First-principles data

r2SCAN+rVV10 predicts that Sn3GeS6Se2 (#156) has an atomic volume of 23 Å³/atom.
PBEsol predicts that BeZn2S2Te (Imm2) has an atomic volume of 20 Å³/atom.